DFT results

Hf-doped wurtzite AlN with Hf on 12.5% of cation sites and charge-compensating vacancies on 4.17% of cation sites, stress-free, Al₄₀Hf₆N₄₈ SQS supercell, one configuration, monodomain | DFT (PBEsol) (remark: not checked against measurements) | elastic constant C11: 316 GPa | elastic constant C12: 137 GPa | elastic constant C13: 112 GPa | elastic constant C33: 235 GPa | elastic constant C44: 99 GPa
amorphous SiO₂ with 4.1 OH/nm², reaction O-H* + Ru(EtCp)(NC4H4) → O-Ru(NC4H4)* + EtCpH (Ru(EtCp)(NC4H4) = (ethylcyclopentadienyl)(pyrrolyl)ruthenium), in-plane cell area 1.45 nm² | r2SCAN+rVV10 (remark: one patch of a glass that a learned potential made; the reference surface relaxed to a lower form; the slab has a lower form) | H-C distance at the transition state (a bond that the reaction forms): 1.10 Å | Ru-O distance at the transition state (a bond that the reaction forms): 3.01 Å | O-H distance at the transition state (a bond that the reaction breaks): 2.37 Å | lower bound on the transition state's imaginary frequency: 55 cm-1
bare amorphous InGaZnO₄ substrate, Cl atom (bonded to Al, and to Zn of the surface) of intact adsorbed AlCl3, at a coverage of 0.86/nm² | r2SCAN ΔSCF on r2SCAN+rVV10 geometries (remark: not checked against measurements; one small patch, and a learned potential made the glass) | core-level Cl 2p3/2 binding-energy shift (relative to Cl bonded to Al in gaseous AlCl3): -1.85 eV | initial-state part of the Cl 2p3/2 shift (relative to Cl bonded to Al in gaseous AlCl3): -0.23 eV | final-state (screening) part of the Cl 2p3/2 shift (relative to Cl bonded to Al in gaseous AlCl3): -1.62 eV
gaseous BOCl, name: chlorooxoboron | ωB97M-V without VV10//ωB97X-D3(BJ) (remark: not checked against measurements) | mean static electronic polarizability: 4.35 Å³
F-43m SiGe containing 8.7×10²⁰ cm⁻³ of C_Si defects (3.7% of Si sites), ordered alloy, periodically repeated neutral dopants, lattice constants fixed at the undoped r2SCAN values, no SOC | LAK on r2SCAN geometries (remark: not checked against measurements; the conduction band edge is ill-defined) | shift on doping of the lowest level into which the conduction band edge splits: -0.058 eV | spectral weight of the lowest level into which the conduction band edge splits: 29 % | shift on doping of the second-lowest level into which the conduction band edge splits: 0.028 eV | spectral weight of the second-lowest level into which the conduction band edge splits: 68 %
gaseous Ni(C2H4)⁺, doublet, cation of: (ethylene)nickel | ωB97X-D3(BJ) | zero-point energy: 1.459 eV | lowest harmonic wavenumber: 309 cm-1 | highest harmonic wavenumber: 3247 cm-1
sphalerite-type GaN with La occupying 4.17% of the cation sublattice, fully relaxed, single Ga₄₆La₂N₄₈ SQS | r2SCAN+rVV10 (remark: the same calculation in HSE06 missed its lab check) | theoretical band gap (counting any defect levels): 2.09 eV
amorphous Al₂O₃ with 7.2 OH/nm², reaction [C2H3O2]* + Mo(MeCp)(CO)2(NO) → [C2H3O2]Mo(MeCp)(CO)(NO)* + CO (Mo(MeCp)(CO)2(NO) = dicarbonyl(methylcyclopentadienyl)(nitrosyl)molybdenum) at a full inhibitor layer of acetic acid (bound by AcOH + OH* → C2H3O2* + H2O; 5.4 per nm²), less one molecule per cell,, surface cell area 1.11 nm², p = 10 Pa | transition-state theory on HSE06-D3(BJ)//r2SCAN+rVV10 (remark: not checked against measurements; an unconfirmed saddle; one patch of a glass that a learned potential made; the reference layer relaxed to a lower form; the slab has a lower form; with estimated vibrations) | Arrhenius activation energy of the reaction from the adsorbed state (250 °C): 2.01 eV | log10 of the rate constant of the reaction from the adsorbed state in s⁻¹ (250 °C): -6.5 | log10 of the reverse rate constant in s⁻¹ (250 °C): 5.6 | log10 of the reaction probability per collision (250 °C): -16.1
a-Hf₂Si₂O₅N₂, reaction Hf-O + H2O → Hf-OH + H-O of one molecule with one Hf-O bond, for one 1.96 Å Hf–O bond selected for low product energy, attacked Hf coordinated by 6 O, leaving O by 2 Hf, Hf–O–Hf angle 147° | PBE0-D3(BJ) on r2SCAN+rVV10 geometries (remark: the same calculation in r2SCAN+rVV10 missed its lab check on reaction energies; a learned potential made the glass; other bonds change too; the search is unsure in glasses with a metal; the attacked bond doesn't fully break) | reaction energy (from the free gas and the empty glass, negative if favourable): -2.24 eV
H loss from cyclo[C(CC)CHCHC(CH₂)CHCH]* to the surface, giving cyclo[C(CC)CHCHC(CH)CHCH]* + H*, on Ru(0001) | rev-vdW-DF2 (remark: not checked against measurements) | reaction energy (each species adsorbed separately): 0.00 eV
Pca2_1 HfO₂ (001) slab in vacuum (6 cation layers), polar axis c, with 1 × (O²⁻ added on the positive face and O²⁻ taken off on the negative face) per 26 Å² cell, faces named by its polarization as cut | LDA on r2SCAN+rVV10 geometries (remark: not checked against measurements; the film left that phase as it relaxed, and what it became depends on the search) | excess energy per surface area (mean of both faces, relative to the crystal): 1.812 J/m² | energy relative to the bulk monoclinic (P21/c) phase: 542.4 meV per cation | vacuum level at the polarization's positive face minus that at its negative face: 0.00 eV
Ni/Si-terminated NiSi(010) with one Ni atom 3.3 Å below the surface replaced by Si, indexed with b < a < c | BEEF-vdW on rescaled rev-vdW-DF2 geometries (remark: the same calculation in rev-vdW-DF2 missed its lab check on pure metals) | substitution energy (Si taken from solid Si, Ni returned to ferromagnetic solid Ni): 2.42 eV | segregation energy (from the like site 5.0 Å deep, negative if this site is favored): -0.06 eV
zinc-blende BP (F-43m) | HSE06 hybrid DFT | on-site force constant of B (in any direction): 21.0 eV/Å²
gaseous AlMe2(nPr) | PBE0-D3(BJ) | shortest Al-C distance (centre to ligand): 1.958 Å | longest Al-C distance (centre to ligand): 1.968 Å | intrinsic atomic orbital charge on the central Al: 1.15 e | Bader charge on the central Al: 2.29 e
Ge vacancy near the heterointerface of Si₀.₇₅Ge₀.₂₅ coherently grown on Si(001), 2.1 Å into the Si0.75Ge0.25 from interface 1, at a site bonded to 4 Si, Fermi level at the VBM of Si0.75Ge0.25, against Ge | r2SCAN meta-GGA (remark: one site in one model; a nearby site is lower; a lower state of another sort isn't counted; not checked against measurements) | formation energy (charge +2): 4.36 eV | formation energy (charge +1): 4.09 eV | formation energy (charge 0): 3.88 eV | formation energy (charge -1): 4.14 eV
an isolated pair of neutral Mn and Tl atoms, lowest electronic state found, head-on collision, by centre-of-mass energy | scalar-relativistic LDA (remark: not checked against measurements; lacks spin-orbit coupling, which matters here) | distance of closest approach (at 1 eV): 2.006 Å | distance of closest approach (at 3 eV): 1.877 Å | distance of closest approach (at 10 eV): 1.667 Å | distance of closest approach (at 30 eV): 1.427 Å | distance of closest approach (at 100 eV): 1.137 Å